## Zn3BeS4 (No. 215)
LDA+U results
remark: doubtful: it includes the strain energy of another functional's geometry
mixing enthalpy with respect to F-43m BeS and F-43m ZnS: 15.72 meV/atom